diamond cubic Si [Fd-3m], Ga on Si's site next to N on Si's site, charge 0, C3v symmetry
functional: PBEsol at r2SCAN's lattice
average N–Si bond length (3 bonds of the defect N, 64-site supercell, single k-point): 1.920 Å